First-principles data

LDA predicts that Al4ZrGeO10 (Amm2) has a m_e* of 0.57 m₀.

PBEsol predicts that Ga2TeSe2 (P1) (+1.2% biaxial strain in the (001) plane) has a m_e* of 0.13 m₀.

PBEsol gives Ag3TlZrS4 (P-43m) (+1% biaxial strain in the (001) plane, other dimensions held) (remark: doubtful) a m_e* of 0.61 m₀.

rVV10 gives Si2H7NS (Cc) (+0.75% biaxial strain in the (001) plane) a m_e* of 0.58 m₀.

LDA predicts that C6H6N2OSe2 (P21) (remark: doubtful) has a m_e* of 4.72 m₀.

PBEsol predicts that AgGaS2 (R-3m) (+1.5% shear strain between [11-20] and [1-100]) (remark: doubtful) has a m_e* of 0.30 m₀.

PBEsol gives ordered Ga0.6Al0.4As (I-4m2) (+3% uniaxial strain along [100]) a m_e* of 0.06 m₀.

WC gives SrAuO2 (C2/m) a m_e* of 0.45 m₀.

mTASK predicts that ScIn2Ga2N5 (Imm2) has a m_e* of 0.18 m₀.

r2SCAN gives Y3Al3In2N8 (P2/m) a m_e* of 0.78 m₀.

HSE06+D3(BJ) predicts that C2CdN2Se2 (P21/c) has a m_e* of 0.87 m₀.

PBEsol gives AlTaO4 (P1) (on the lattice of GaTaO4) (remark: doubtful) a m_e* of 1.60 m₀.

r2SCAN gives GaAl3BP5 (R3m) (+1% biaxial strain in the (10-10) plane) a m_e* of 0.21 m₀.

r2SCAN predicts that Li2SnGeO4 (Cm) (remark: doubtful) has a m_e* of 0.65 m₀.

PBEsol predicts that Sc2InSbO6 (R3) (remark: doubtful) has a m_e* of 2.04 m₀.

PBEsol predicts that Cd3Hg2Zn3S8 (P3m1) (-1.5% uniaxial strain along [0001], other dimensions held) has a m_e* of 0.09 m₀.

HSE06 gives Pb4SnSe3Te2 (R-3m) (remark: doubtful) a m_e* of 0.14 m₀.

r2SCAN+D3(BJ) gives COTe (R3m) (at 0.5 GPa) a m_e* of 0.98 m₀.

MS1 predicts that wurtzite BeO (-1.2% uniaxial strain along [1-100]) has a m_e* of 0.59 m₀.

LDA gives Sr2CdH6 (P-3m1) a m_e* of 0.33 m₀.

PBEsol predicts that C13H11Br2N2Sb (Cm) (+0.8% biaxial strain in the (001) plane) (remark: doubtful) has a m_e* of 3.48 m₀.

HSE06 predicts that KCdInCl6 (P312) (on the lattice of RbCdInCl6) has a m_e* of 0.58 m₀.

rVV10 gives CH4N2O (P21212) (at 0.5 GPa) (remark: doubtful) a m_e* of 1.08 m₀.

LAK gives AuInS2 (P42/m) (+0.5% biaxial strain in the (001) plane) a m_e* of 1.26 m₀.

PBEsol gives Sr2BiTaO6 (Fm-3m) (on the lattice of Ba2BiTaO6) a m_e* of 0.55 m₀.

r2SCAN predicts that K2AgF3 (P-3m1) has a m_e* of 0.70 m₀.

mBJ gives RaAgSF (P4/nmm) (-1.5% uniaxial strain along [001]) a m_e* of 0.42 m₀.

r2SCAN gives Ba2GeSe4 (P21/m) a m_e* of 0.43 m₀.

LMBJ gives Cu2ZnSiSSe3 (Cm) a m_e* of 0.22 m₀.

r2SCAN+rVV10 gives Ge6H22N2O6P2 (P21/c) a m_e* of 0.96 m₀.

r2SCAN+rVV10 predicts that BaSr2CaZr2Ti2O12 (R3m) has a m_e* of 0.98 m₀.

GLLB-SC predicts that a free-standing 2D crystal of InSe (+1.6% uniaxial strain along a shortest lattice vector, other dimensions held) has a m_e* of 0.20 m₀.